| compound | space group | case | method | energy relative to the unstrained cell [meV/atom] | uniaxial stress, positive in tension [GPa] |
|---|---|---|---|---|---|
| InGa$_2$AlP$_4$ | No. 6 | uniaxial [001] strain of -1% | GFN1-xTB (tight binding) | 0.675 | -0.958 |